When a silver-on-potassium substitution (Ag(K)) (site 1 of 2) in K2PbZrSe4 (P2/m) (1 of 8 replaced) is calculated with optB88-vdW (remark: doubtful: it includes the strain energy of another functional's geometry), the substitution energy E_sub is 2.85 eV. We ran r2SCAN meta-GGA on an antimony-on-bismuth substitution (Sb(Bi)) (site 1 of 3) in pavonite (AgBi3S5) (1 of 18 replaced) and found that its substitution energy E_sub is 0.41 eV. When ZrTiSi (I4/mmm) is calculated with DFT (PBEsol), the cell volume per atom is 17.1 Å³/atom. We ran r2SCAN meta-GGA on the (10-10) surface of Au2Ag7 (P-62m) (13.7 Å film) and found that its surface energy σ is 0.92 J/m^2. When a tungsten-on-vanadium substitution (W(V)) in Ta2VFe3 (R-3m) (1 of 4 replaced) is calculated with r2SCAN meta-GGA (remark: doubtful), the substitution energy E_sub is 0.78 eV. When a (1 0 0)-oriented CdZn2STe2 surface (I-4m2) (8.4 Å thick) is calculated with rMS-RPBEl (remark: doubtful: it includes the strain energy of another functional's geometry), the surface energy σ is 0.13 J/m^2. When a (0 0 1)-oriented cryolite-type Na3ScF6 surface (4.1 Å thick) is calculated with HSE06 hybrid DFT, the calculated minimum direct energy gap is 7.694 eV. When a (0001)-oriented ErH3O3 surface (P6_3/m) (7.0 Å thick) is calculated with r2SCAN meta-GGA (remark: not the ground state), the largest local magnetic moment (spin contribution) is 2.970 Bohr magnetons. Experimentally, FeSi2 (Cmce) has a band gap of 0.85 eV (β, direct, approximate). We ran DFT-LDA on β-FeSi2 and found that its calculated largest gap near EF is 0.659 eV and its calculated ε(lowest unoccupied) − ε(highest occupied) is 0.659 eV. We ran HSE06 hybrid DFT on a neutral vacancy on the fluorine sublattice (v(F)) (site 6 of 6) in BaVSnF6 (P1) (periodic cell with 27 atoms) and found that its calculated largest gap near EF is 1.169 eV, its calculated ε(lowest unoccupied) − ε(highest occupied) is 0.380 eV, its total spin moment per cell is 8 Bohr magnetons and its largest local magnetic moment (spin contribution) is 2.182 Bohr magnetons. We ran HISS on a (11-20)-oriented Zr2GaC surface (R3m) (8.2 Å thick) (remark: doubtful: it includes the strain energy of another functional's geometry) and found that its surface energy σ is 2.12 J/m^2. We ran HSE06 hybrid DFT on a (1 0 0)-oriented CaPbO3 surface (Pnma) (11.8 Å thick) and found that its valence band maximum below the vacuum level is 7.04 eV.